Simulation summary

cubic Cs7KF8 (Fm-3m) was studied in optB88-vdW (remark: doubtful: it includes the strain energy of another functional's geometry), where its enthalpy of mixing ΔH_mix from the Fm-3m end members CsF and KF equals 17.36 meV/atom.
Within GGA-PBEsol, a (110) film of GaAlN2 (about 8 Å thick ({100} on the underlying cubic axes), with Y for the outermost Al) (remark: doubtful) is found to have a work function of 2.0 eV.
Within GGA-PBEsol, a neutral H interstitial in tetragonal InGa2P3 (I-4m2) (30-atom cell, from the pure elements) is found to have a formation enthalpy of 1.7 eV.
A neutral In-on-Sb antisite (next to 3 Al and 1 In) in InAl2Sb3 (P3m1) (24-atom cell) was studied in GGA-PBEsol, where its average outward displacement of the defect's nearest neighbors equals 0.000 angstrom and its largest host-atom relaxation distance equals 0.114 angstrom.